First-principles data

Formula	Symmetry	Case	Functional	Remark	Result	experimental value
Al4AsP3	Cm	-	r2SCAN	-	harmonic average of the effective mass of holes over crystal directions 0.415 m₀	-
Pb5S4Te	#166	-	PBE	doubtful	harmonic average of the effective mass of holes over crystal directions 0.149 m₀	-
Sn2SiGeO8	Immm	-	PBEsol	-	harmonic average of the effective mass of holes over crystal directions 1.355 m₀; arithmetic mean of the Voigt and Reuss shear moduli 114.1 GPa; Young's modulus E in the Hill approximation 292.8 GPa; highest Γ-point phonon frequency of the simulation cell 800.8 1/cm; formation energy referenced to the Cmmm phases of SnGeO4 and SnSiO4 2.833 meV atom⁻¹	-
Zn2CdMgSeTe3	#6	-	PBE	-	harmonic average of the effective mass of holes over crystal directions 0.494 m₀; arithmetic mean of the Voigt and Reuss shear moduli 17.31 GPa; Young's modulus E in the Hill approximation 45.54 GPa; highest Γ-point phonon frequency of the simulation cell 275.7 1/cm; formation energy referenced to the Pmm2 phases of Cd2Zn2SeTe3 and Mg2Zn2SeTe3 0.408 meV atom⁻¹	-
zinc-blende gallium phosphide	-	-	WC	-	harmonic average of the effective mass of holes over crystal directions 0.202 m₀	hole mass = 0.5 m_e (298 K)
Cd2ZnMg4O7	#8	-	r2SCAN	-	harmonic average of the effective mass of holes over crystal directions 1.291 m₀; formation energy referenced to the C2/m phases of Mg4Zn3O7 and Mg4Cd3O7 19.36 meV atom⁻¹	-
Li4SeS3	#156	-	r2SCAN	-	harmonic average of the effective mass of holes over crystal directions 1.049 m₀; formation energy referenced to the P63/mmc phases of LiS and LiSe 9.381 meV atom⁻¹	-
AlInO3	#8	-	LDA	doubtful	harmonic average of the effective mass of holes over crystal directions 3.191 m₀	-
KYSO	P2/m	-	mBJ	-	harmonic average of the effective mass of holes over crystal directions 0.783 m₀	-
Al2GaYO6	#155	-	LDA	doubtful	harmonic average of the effective mass of holes over crystal directions 1.691 m₀	-
As3N5	#44	-	PBEsol	-	harmonic average of the effective mass of holes over crystal directions 1.413 m₀; arithmetic mean of the Voigt and Reuss shear moduli 60.72 GPa; Young's modulus E in the Hill approximation 149.0 GPa; highest Γ-point phonon frequency of the simulation cell 952.4 1/cm; Poisson's ratio from the Hill-averaged bulk and shear moduli 0.227; polycrystalline longitudinal sound velocity 5.648 km/s	-
boron nitride (BN)	#187	atomically thin sheet, 1-layer slab	GLLB-SC	-	harmonic average of the effective mass of holes over crystal directions 0.776 m₀	-
MnCdCl4	-	atomically thin sheet	PBEsol	doubtful	harmonic average of the effective mass of holes over crystal directions 1.364 m₀	-
lead(II) bromide (PbBr2)	#62	atomically thin sheet, 3-layer-thick film	r2SCAN+rVV10	-	harmonic average of the effective mass of holes over crystal directions 1.187 m₀	-
AlGaSiO5	#7	-	r2SCAN	-	harmonic average of the effective mass of holes over crystal directions 2.440 m₀	-
GeTiN2O	#4	-	mBJ	doubtful	harmonic average of the effective mass of holes over crystal directions 2.857 m₀	-
CdCaI4	#10	atomically thin sheet, 2-layer-thick film	PBE+D3	-	harmonic average of the effective mass of holes over crystal directions 0.772 m₀	-
Bi3SbI12	#146	-	AM05	-	harmonic average of the effective mass of holes over crystal directions 1.716 m₀	-
Mg4Se3Te	#8	-	LDA	doubtful	harmonic average of the effective mass of holes over crystal directions 0.544 m₀	-
Ca6As3BrCl2	P31m	-	PBE	doubtful	harmonic average of the effective mass of holes over crystal directions 1.031 m₀	-
Nb2LiNaO6	#160	-	PBEsol	-	harmonic average of the effective mass of holes over crystal directions 1.596 m₀	-
Ta2ScYO8	#3	-	PBEsol	doubtful	harmonic average of the effective mass of holes over crystal directions 2.540 m₀	-
Sn2S3Se	#8	atomically thin sheet, 1-layer slab	rev-vdW-DF2	-	harmonic average of the effective mass of holes over crystal directions 0.466 m₀	-
Zr2Hf3S9Se	#8	-	rVV10	-	harmonic average of the effective mass of holes over crystal directions 0.715 m₀	-